Calculated properties

Formula & Case & Theory & Remark & Arrhenius activation energy of molecular desorption at 250 °C [eV] & log10(k$_{des}$/s⁻¹) for molecular desorption at 150 °C & log10(k$_{des}$/s⁻¹) for molecular desorption at 250 °C & log10(k$_{des}$/s⁻¹) for molecular desorption at 350 °C \\
\hline
amorphous HfO$_2$ with 6.7 OH/nm² & trimethylgallium adsorbed on a full inhibitor layer of aniline (bound by aniline + OH* → C6H6N* + H2O; 4.2 per nm²), 1.19 nm² cell & transition-state theory on optB88-vdW//r2SCAN+rVV10 & not checked against measurements; one patch of a glass that a learned potential made; with estimated vibrations & 0.53 & 9.8 & 11.0 & 11.8 \\